DFT results

SevenNet-0 (machine-learned potential) predicts that Mo3GaB3 in Imm2 (remark: doubtful: the cell and its end members may not have kept one structure) has an energy of mixing from Mo3B4 and Mo3Ga4 in the Immm structure of -37.22 meV/atom.